Simulation summary

formula, space group, functional, remark, calculated DD-RSH-CAM Eg(min. direct) − Eg(fundamental) [eV]
CuCd2AlTe4, "I-42m, no. 121", DD-RSH-CAM with spin-orbit coupling, -, 0.00
BeZn2Si3As6, "Fdd2, no. 43", DD-RSH-CAM with spin-orbit coupling, -, 0.00
LiSr4AgAs2Te2, "Pmmn, no. 59", DD-RSH-CAM with spin-orbit coupling, -, 0.02
CuAl3PN5, "P21, no. 4", DD-RSH-CAM with spin-orbit coupling, -, 0.20
Cs2Rb3Sr2Ta2O8F3, P-1, DD-RSH-CAM with spin-orbit coupling, -, 0.00
layered α-LiAlO2, -, DD-RSH-CAM, -, 0.08
TlTiS4, "P21/c, no. 14", DD-RSH-CAM with spin-orbit coupling, -, 0.08
Zn15SiSe6S10, "R3m, no. 160", DD-RSH-CAM with spin-orbit coupling, -, 0.29
BeZnSi2As4, "P-42c, no. 112", DD-RSH-CAM with spin-orbit coupling, -, 0.26
Na2SeS, "P-3m1, no. 164", DD-RSH-CAM with spin-orbit coupling, -, 0.00
rhombohedral Tm2(CN2)3, -, DD-RSH-CAM, 4f levels left out, 0.10
BaSrHfSnO6, "F-43m, no. 216", DD-RSH-CAM with spin-orbit coupling, -, 0.00